Simulation summary

We ran PBEsol on HSE06 geometries on the B_C-Be_C associate in C (Fd-3m, no. 227) (charge 0, spin 1/2, about Cs symmetry, nucleus: C with 4 C at 1.53 to 1.55 Å, 2.41 Å from the atom with the most spin, mean of 2 alike) (remark: probably depends on the cell's size) and found that its A_iso(¹³C) is 7.59 MHz, its axial component b of the carbon-13 hyperfine tensor (A∥ = a + 2b) is 3.72 MHz and its net spin within the atom's Voronoi cell is 0.025 electrons.
When the C_Si-C_i associate in 4H-SiC (P63mc, no. 186) (4H polytype, charge -1, spin 1/2, on the quasi-cubic site of Si, about Cs symmetry, nucleus: C with 1 C at 1.54 Å and 3 Si at 1.88 to 1.99 Å, 1.54 Å from the atom with the most spin) is calculated with DD-PBE0 on HSE06 geometries, the A_iso(¹³C) is -18.5 MHz, the axial component b of the carbon-13 hyperfine tensor (A∥ = a + 2b) is 2.31 MHz and the net spin within the atom's Voronoi cell is 0.024 electrons.
We ran HSE06 on the C_O-C_O associate in sapphire (Al2O3) (charge +1, spin 1/2, about C1 symmetry, nucleus: C with 1 C at 1.32 Å and 3 Al at 2.02 to 2.09 Å, part of the defect and with the most spin) and found that its A_iso(¹³C) is 15.9 MHz, its axial component b of the carbon-13 hyperfine tensor (A∥ = a + 2b) is 36.2 MHz, its net spin within the atom's Voronoi cell is 0.338 electrons, its integrated s spin density inside the atomic PAW sphere is 0.008 electrons and its local p-channel spin population (PAW-sphere projection) is 0.175 electrons.